Relaxed structures from a DFT study of CH3NH adsorbed on Al/Cu-terminated η2-CuAl(001) (axes b < c < a)

They can include metastable forms and reference structures, such as a clean host or a free molecule. Learned potentials proposed many of the starting structures, and made any amorphous part.

A slab (Al60CCu55H4N), relaxed in rev-vdW-DF2 with the first 80 atoms held:
121
Lattice="11.861 0 0 -5.7262 10.3872 0 0 0 27.5" pbc="T T F"
Al 3.222 1.439 6
Cu 5.719 1.651 6.026
Al -0.295 3.516 6
Cu 2.202 3.728 6.026
Al 8.048 5.594 6
Cu -1.315 5.806 6.026
Al 4.531 7.671 6
Cu 7.028 7.883 6.026
Al 1.013 9.749 6
Cu 3.511 9.961 6.026
Al 8.217 1.863 6.053
Al 4.699 3.94 6.053
Al 1.182 6.018 6.053
Al -2.335 8.095 6.053
Al 6.008 10.173 6.053
Cu 1.074 1.818 7.314
Cu 9.417 3.895 7.314
Cu 5.9 5.973 7.314
Cu 2.382 8.05 7.314
Cu -1.135 10.128 7.314
Cu 10.333 1.429 7.399
Cu 6.815 3.507 7.399
Cu 3.298 5.584 7.399
Cu -0.219 7.662 7.399
Cu -3.737 9.739 7.399
Al 5.745 1.694 8.638
Al 2.228 3.772 8.638
Al -1.29 5.849 8.638
Al 7.054 7.926 8.638
Al 3.536 10.004 8.638
Al 2.954 0.985 8.86
Al -0.563 3.063 8.86
Al 7.78 5.14 8.86
Al 4.263 7.217 8.86
Al 0.745 9.295 8.86
Al 0.163 0.276 9.083
Al 8.507 2.353 9.083
Al 4.989 4.431 9.083
Al 1.472 6.508 9.083
Al -2.046 8.586 9.083
Cu 7.436 0.541 10.321
Cu 3.919 2.618 10.321
Cu 0.401 4.696 10.321
Cu -3.116 6.773 10.321
Cu 5.227 8.851 10.321
Cu 4.834 0.152 10.406
Cu 1.317 2.229 10.406
Cu -2.201 4.307 10.406
Cu 6.143 6.384 10.406
Cu 2.625 8.462 10.406
Al 9.552 0.107 11.668
Cu 0.189 0.319 11.694
Al 2.686 0.531 11.72
Al 6.035 2.185 11.668
Cu 8.532 2.397 11.694
Al -0.832 2.608 11.72
Al 2.517 4.262 11.668
Cu 5.015 4.474 11.694
Al 7.512 4.686 11.72
Al -1 6.34 11.668
Cu 1.497 6.551 11.694
Al 3.995 6.763 11.72
Al -4.518 8.417 11.668
Cu -2.02 8.629 11.694
Al 0.477 8.841 11.72
Cu 7.404 0.486 12.982
Cu 3.886 2.564 12.982
Cu 0.369 4.641 12.982
Cu -3.148 6.718 12.982
Cu 5.195 8.796 12.982
Cu 4.802 0.097 13.067
Cu 1.284 2.175 13.067
Cu -2.233 4.252 13.067
Cu 6.111 6.33 13.067
Cu 2.593 8.407 13.067
Al 0.214 0.362 14.305
Al 8.557 2.44 14.305
Al 5.04 4.517 14.305
Al 1.523 6.595 14.305
Al -1.995 8.672 14.305
Al 2.241 3.87 14.512
Al -1.249 5.924 14.54
Al 7.086 7.993 14.537
Al 3.573 10.074 14.533
Al 5.79 1.689 14.572
Al 2.936 1.015 14.715
Al 7.823 5.21 14.725
Al -0.544 3.11 14.754
Al 4.29 7.254 14.78
Al 0.808 9.335 14.78
Cu 4.124 2.983 15.944
Cu 6.752 3.397 15.923
Cu 10.254 1.275 16.076
Cu 3.26 5.395 16.134
Cu -0.311 7.551 16.097
Cu -3.818 9.593 16.074
Cu 0.658 5.149 16.188
Cu -2.869 7.217 16.187
Cu 5.48 9.245 16.204
Cu 7.672 1.026 16.263
Al 0.594 0.983 17.115
Al 8.922 3.077 17.081
Al 1.891 7.235 17.113
Al -1.605 9.377 17.131
Cu 3.058 1.16 17.22
Cu 7.842 5.265 17.22
Cu -0.47 3.217 17.251
Al 2.018 3.38 17.269
Al -1.537 5.463 17.303
Cu 4.356 7.268 17.314
Al 6.771 7.425 17.279
Cu 0.814 9.542 17.306
Al 3.303 9.592 17.301
Al 5.541 1.64 17.539
Al 5.349 4.751 17.488
N 5.387 3.209 18.846
H 4.44 3.088 19.233
H 7.356 3.481 19.573
C 6.343 3.315 19.976
H 6.357 2.391 20.575
H 6.103 4.165 20.632

A slab (Al60CCu55H4N), relaxed in rev-vdW-DF2 with the first 80 atoms held:
121
Lattice="11.861 0 0 -5.7262 10.3872 0 0 0 27.5" pbc="T T F"
Al 3.222 1.439 6
Cu 5.719 1.651 6.026
Al -0.295 3.516 6
Cu 2.202 3.728 6.026
Al 8.048 5.594 6
Cu -1.315 5.806 6.026
Al 4.531 7.671 6
Cu 7.028 7.883 6.026
Al 1.013 9.749 6
Cu 3.511 9.961 6.026
Al 8.217 1.863 6.053
Al 4.699 3.94 6.053
Al 1.182 6.018 6.053
Al -2.335 8.095 6.053
Al 6.008 10.173 6.053
Cu 1.074 1.818 7.314
Cu 9.417 3.895 7.314
Cu 5.9 5.973 7.314
Cu 2.382 8.05 7.314
Cu -1.135 10.128 7.314
Cu 10.333 1.429 7.399
Cu 6.815 3.507 7.399
Cu 3.298 5.584 7.399
Cu -0.219 7.662 7.399
Cu -3.737 9.739 7.399
Al 5.745 1.694 8.638
Al 2.228 3.772 8.638
Al -1.29 5.849 8.638
Al 7.054 7.926 8.638
Al 3.536 10.004 8.638
Al 2.954 0.985 8.86
Al -0.563 3.063 8.86
Al 7.78 5.14 8.86
Al 4.263 7.217 8.86
Al 0.745 9.295 8.86
Al 0.163 0.276 9.083
Al 8.507 2.353 9.083
Al 4.989 4.431 9.083
Al 1.472 6.508 9.083
Al -2.046 8.586 9.083
Cu 7.436 0.541 10.321
Cu 3.919 2.618 10.321
Cu 0.401 4.696 10.321
Cu -3.116 6.773 10.321
Cu 5.227 8.851 10.321
Cu 4.834 0.152 10.406
Cu 1.317 2.229 10.406
Cu -2.201 4.307 10.406
Cu 6.143 6.384 10.406
Cu 2.625 8.462 10.406
Al 9.552 0.107 11.668
Cu 0.189 0.319 11.694
Al 2.686 0.531 11.72
Al 6.035 2.185 11.668
Cu 8.532 2.397 11.694
Al -0.832 2.608 11.72
Al 2.517 4.262 11.668
Cu 5.015 4.474 11.694
Al 7.512 4.686 11.72
Al -1 6.34 11.668
Cu 1.497 6.551 11.694
Al 3.995 6.763 11.72
Al -4.518 8.417 11.668
Cu -2.02 8.629 11.694
Al 0.477 8.841 11.72
Cu 7.404 0.486 12.982
Cu 3.886 2.564 12.982
Cu 0.369 4.641 12.982
Cu -3.148 6.718 12.982
Cu 5.195 8.796 12.982
Cu 4.802 0.097 13.067
Cu 1.284 2.175 13.067
Cu -2.233 4.252 13.067
Cu 6.111 6.33 13.067
Cu 2.593 8.407 13.067
Al 0.214 0.362 14.305
Al 8.557 2.44 14.305
Al 5.04 4.517 14.305
Al 1.523 6.595 14.305
Al -1.995 8.672 14.305
Al 5.791 1.766 14.539
Al 2.309 3.834 14.506
Al 7.098 7.993 14.533
Al 3.58 10.066 14.535
Al -1.318 5.883 14.577
Al -0.527 3.062 14.714
Al 0.788 9.367 14.728
Al 2.986 1.026 14.755
Al 7.785 5.214 14.78
Al 4.282 7.26 14.78
Cu 0.624 5.053 15.948
Cu -0.284 7.553 15.922
Cu 10.243 1.291 16.074
Cu 6.763 3.374 16.098
Cu 3.154 5.456 16.135
Cu -3.834 9.597 16.076
Cu 7.705 0.974 16.186
Cu 4.193 3.062 16.188
Cu 5.451 9.264 16.204
Cu -2.802 7.212 16.263
Al 0.572 0.997 17.116
Al 8.983 3.122 17.133
Al 5.428 5.151 17.111
Al -1.617 9.301 17.089
Cu -0.467 3.244 17.221
Cu 0.818 9.417 17.223
Cu 3.041 1.146 17.252
Al 5.525 1.294 17.305
Al 1.982 3.398 17.253
Cu 7.967 5.32 17.306
Cu 4.264 7.324 17.313
Al 6.809 7.526 17.301
Al 3.23 9.514 17.276
Al 1.601 6.985 17.469
Al -1.215 5.646 17.559
N 0.184 6.418 18.843
H -0.17 7.33 19.168
H 0.897 4.621 19.697
C 0.559 5.614 20.032
H 1.379 6.089 20.594
H -0.299 5.467 20.707

A slab (Al60CCu55H4N), relaxed in rev-vdW-DF2 with the first 80 atoms held:
121
Lattice="11.861 0 0 -5.7262 10.3872 0 0 0 27.5" pbc="T T F"
Al 3.222 1.439 6
Cu 5.719 1.651 6.026
Al -0.295 3.516 6
Cu 2.202 3.728 6.026
Al 8.048 5.594 6
Cu -1.315 5.806 6.026
Al 4.531 7.671 6
Cu 7.028 7.883 6.026
Al 1.013 9.749 6
Cu 3.511 9.961 6.026
Al 8.217 1.863 6.053
Al 4.699 3.94 6.053
Al 1.182 6.018 6.053
Al -2.335 8.095 6.053
Al 6.008 10.173 6.053
Cu 1.074 1.818 7.314
Cu 9.417 3.895 7.314
Cu 5.9 5.973 7.314
Cu 2.382 8.05 7.314
Cu -1.135 10.128 7.314
Cu 10.333 1.429 7.399
Cu 6.815 3.507 7.399
Cu 3.298 5.584 7.399
Cu -0.219 7.662 7.399
Cu -3.737 9.739 7.399
Al 5.745 1.694 8.638
Al 2.228 3.772 8.638
Al -1.29 5.849 8.638
Al 7.054 7.926 8.638
Al 3.536 10.004 8.638
Al 2.954 0.985 8.86
Al -0.563 3.063 8.86
Al 7.78 5.14 8.86
Al 4.263 7.217 8.86
Al 0.745 9.295 8.86
Al 0.163 0.276 9.083
Al 8.507 2.353 9.083
Al 4.989 4.431 9.083
Al 1.472 6.508 9.083
Al -2.046 8.586 9.083
Cu 7.436 0.541 10.321
Cu 3.919 2.618 10.321
Cu 0.401 4.696 10.321
Cu -3.116 6.773 10.321
Cu 5.227 8.851 10.321
Cu 4.834 0.152 10.406
Cu 1.317 2.229 10.406
Cu -2.201 4.307 10.406
Cu 6.143 6.384 10.406
Cu 2.625 8.462 10.406
Al 9.552 0.107 11.668
Cu 0.189 0.319 11.694
Al 2.686 0.531 11.72
Al 6.035 2.185 11.668
Cu 8.532 2.397 11.694
Al -0.832 2.608 11.72
Al 2.517 4.262 11.668
Cu 5.015 4.474 11.694
Al 7.512 4.686 11.72
Al -1 6.34 11.668
Cu 1.497 6.551 11.694
Al 3.995 6.763 11.72
Al -4.518 8.417 11.668
Cu -2.02 8.629 11.694
Al 0.477 8.841 11.72
Cu 7.404 0.486 12.982
Cu 3.886 2.564 12.982
Cu 0.369 4.641 12.982
Cu -3.148 6.718 12.982
Cu 5.195 8.796 12.982
Cu 4.802 0.097 13.067
Cu 1.284 2.175 13.067
Cu -2.233 4.252 13.067
Cu 6.111 6.33 13.067
Cu 2.593 8.407 13.067
Al 0.214 0.362 14.305
Al 8.557 2.44 14.305
Al 5.04 4.517 14.305
Al 1.523 6.595 14.305
Al -1.995 8.672 14.305
Al 5.79 1.762 14.536
Al 2.27 3.829 14.52
Al -1.222 5.922 14.498
Al 3.577 10.079 14.529
Al 7.069 7.975 14.562
Al 4.261 7.28 14.74
Al 2.983 1.027 14.763
Al -0.541 3.121 14.757
Al 7.836 5.196 14.832
Al 0.772 9.349 14.758
Cu 3.205 5.439 16.042
Cu 10.254 1.296 16.07
Cu 6.749 3.364 16.093
Cu -2.868 7.182 16.079
Cu -0.288 7.516 16.073
Cu -3.815 9.577 16.098
Cu 7.705 0.968 16.186
Cu 4.185 3.045 16.176
Cu 0.674 5.12 16.158
Cu 5.5 9.296 16.194
Al 5.415 5.17 17.046
Al 0.592 0.992 17.123
Al 1.916 7.215 17.12
Al -1.62 9.272 17.127
Al 8.933 3.059 17.162
Cu 4.385 7.36 17.236
Cu 3.055 1.129 17.269
Al 5.522 1.293 17.307
Cu -0.461 3.217 17.263
Al 2.012 3.381 17.302
Al -1.492 5.47 17.254
Cu 0.849 9.438 17.268
Al 3.327 9.599 17.314
Cu 7.897 5.286 17.408
Al 6.849 7.606 17.45
N 7.59 6.762 18.975
H -3.325 7.069 19.225
H 5.825 6.071 19.899
C 6.84 6.389 20.185
H 7.326 5.554 20.714
H 6.739 7.238 20.882

A slab (Al60CCu55H4N), relaxed in rev-vdW-DF2 with the first 80 atoms held:
121
Lattice="11.861 0 0 -5.7262 10.3872 0 0 0 27.5" pbc="T T F"
Al 3.222 1.439 6
Cu 5.719 1.651 6.026
Al -0.295 3.516 6
Cu 2.202 3.728 6.026
Al 8.048 5.594 6
Cu -1.315 5.806 6.026
Al 4.531 7.671 6
Cu 7.028 7.883 6.026
Al 1.013 9.749 6
Cu 3.511 9.961 6.026
Al 8.217 1.863 6.053
Al 4.699 3.94 6.053
Al 1.182 6.018 6.053
Al -2.335 8.095 6.053
Al 6.008 10.173 6.053
Cu 1.074 1.818 7.314
Cu 9.417 3.895 7.314
Cu 5.9 5.973 7.314
Cu 2.382 8.05 7.314
Cu -1.135 10.128 7.314
Cu 10.333 1.429 7.399
Cu 6.815 3.507 7.399
Cu 3.298 5.584 7.399
Cu -0.219 7.662 7.399
Cu -3.737 9.739 7.399
Al 5.745 1.694 8.638
Al 2.228 3.772 8.638
Al -1.29 5.849 8.638
Al 7.054 7.926 8.638
Al 3.536 10.004 8.638
Al 2.954 0.985 8.86
Al -0.563 3.063 8.86
Al 7.78 5.14 8.86
Al 4.263 7.217 8.86
Al 0.745 9.295 8.86
Al 0.163 0.276 9.083
Al 8.507 2.353 9.083
Al 4.989 4.431 9.083
Al 1.472 6.508 9.083
Al -2.046 8.586 9.083
Cu 7.436 0.541 10.321
Cu 3.919 2.618 10.321
Cu 0.401 4.696 10.321
Cu -3.116 6.773 10.321
Cu 5.227 8.851 10.321
Cu 4.834 0.152 10.406
Cu 1.317 2.229 10.406
Cu -2.201 4.307 10.406
Cu 6.143 6.384 10.406
Cu 2.625 8.462 10.406
Al 9.552 0.107 11.668
Cu 0.189 0.319 11.694
Al 2.686 0.531 11.72
Al 6.035 2.185 11.668
Cu 8.532 2.397 11.694
Al -0.832 2.608 11.72
Al 2.517 4.262 11.668
Cu 5.015 4.474 11.694
Al 7.512 4.686 11.72
Al -1 6.34 11.668
Cu 1.497 6.551 11.694
Al 3.995 6.763 11.72
Al -4.518 8.417 11.668
Cu -2.02 8.629 11.694
Al 0.477 8.841 11.72
Cu 7.404 0.486 12.982
Cu 3.886 2.564 12.982
Cu 0.369 4.641 12.982
Cu -3.148 6.718 12.982
Cu 5.195 8.796 12.982
Cu 4.802 0.097 13.067
Cu 1.284 2.175 13.067
Cu -2.233 4.252 13.067
Cu 6.111 6.33 13.067
Cu 2.593 8.407 13.067
Al 0.214 0.362 14.305
Al 8.557 2.44 14.305
Al 5.04 4.517 14.305
Al 1.523 6.595 14.305
Al -1.995 8.672 14.305
Al 5.782 1.768 14.532
Al -1.244 5.915 14.529
Al 7.097 7.994 14.53
Al 3.576 10.073 14.533
Al 2.238 3.796 14.601
Al 3.005 1.007 14.732
Al -0.57 3.12 14.735
Al 4.301 7.275 14.746
Al 7.807 5.191 14.754
Al 0.778 9.345 14.757
Cu 3.234 5.46 16.023
Cu 10.255 1.292 16.072
Cu 6.725 3.38 16.078
Cu -0.296 7.525 16.068
Cu -3.823 9.605 16.07
Cu 7.689 0.986 16.179
Cu 4.147 3.072 16.169
Cu 0.684 5.118 16.174
Cu -2.851 7.21 16.175
Cu 5.495 9.305 16.188
Al 0.618 1.048 17.119
Al 8.934 3.078 17.111
Al 1.903 7.215 17.118
Al -1.622 9.313 17.108
Cu 3.048 1.156 17.217
Cu -0.463 3.231 17.228
Al 5.389 5.131 17.195
Cu 4.356 7.383 17.246
Al 5.503 1.332 17.304
Cu 7.875 5.299 17.259
Al -1.495 5.465 17.307
Al 6.824 7.532 17.296
Cu 0.836 9.455 17.264
Al 3.308 9.624 17.305
Al 2.037 3.473 17.624
H 4.505 4.832 19.227
N 2.469 4.125 19.285
H 1.855 4.825 19.699
H 4.266 3.163 19.807
C 3.793 4.158 19.823
H 3.83 4.553 20.85
